First-principles data

[G0W0@ωB97X-D3(BJ)//ωB97X-D3(BJ)] gaseous Ga(SiMe3)Cl2, name: dichloro(trimethylsilyl)gallium (remark: not checked against measurements): ionization energy of occupied level 14, counted from the highest, degenerate levels grouped = 23.5 eV, ionization energy of occupied level 15, counted from the highest, degenerate levels grouped = 24.0 eV, ionization energy of occupied level 16, counted from the highest, degenerate levels grouped = 24.6 eV, ionization energy of occupied level 17, counted from the highest, degenerate levels grouped = 26.9 eV, ionization energy of occupied level 18, counted from the highest, degenerate levels grouped = 26.9 eV
[G0W0@ωB97X-D3(BJ)//ωB97X-D3(BJ)] gaseous Te(NHMe)2, name: bis(methylamido)tellurium (remark: not checked against measurements): ionization energy of occupied level 14, counted from the highest, degenerate levels grouped = 27.1 eV
[G0W0@ωB97X-D3(BJ)//ωB97X-D3(BJ)] gaseous SnCl2(OMe2), name: dichloro(dimethyl ether)tin (remark: not checked against measurements): ionization energy of occupied level 14, counted from the highest, degenerate levels grouped = 18.0 eV, ionization energy of occupied level 15, counted from the highest, degenerate levels grouped = 22.5 eV, ionization energy of occupied level 16, counted from the highest, degenerate levels grouped = 23.6 eV, ionization energy of occupied level 17, counted from the highest, degenerate levels grouped = 24.0 eV, ionization energy of occupied level 18, counted from the highest, degenerate levels grouped = 24.5 eV, ionization energy of occupied level 19, counted from the highest, degenerate levels grouped = 33.3 eV
[G0W0@ωB97X-D3(BJ)//ωB97X-D3(BJ)] gaseous InMe2(OCH2CF3), name: dimethyl(2,2,2-trifluoroethoxo)indium (remark: not checked against measurements): ionization energy of occupied level 14, counted from the highest, degenerate levels grouped = 16.8 eV, ionization energy of occupied level 15, counted from the highest, degenerate levels grouped = 18.5 eV, ionization energy of occupied level 16, counted from the highest, degenerate levels grouped = 20.1 eV, ionization energy of occupied level 17, counted from the highest, degenerate levels grouped = 21.8 eV, ionization energy of occupied level 18, counted from the highest, degenerate levels grouped = 21.9 eV, ionization energy of occupied level 19, counted from the highest, degenerate levels grouped = 22.0 eV